{"formula": "Zn2In2Se5", "sg": "P3m1", "xc": "r2SCAN+U+rVV10", "calculated band gap [eV]": 0.0}
{"formula": "SrB2O2S2", "sg": "C2/c", "xc": "r2SCAN meta-GGA", "formation energy [eV per atom]": -1.8}